{"compound": "Si: the Si(001) surface with 1 B, 2 Cl and 2 H added, structure 41d41e", "method": "PBEsol", "energy from the start [eV]": -0.04}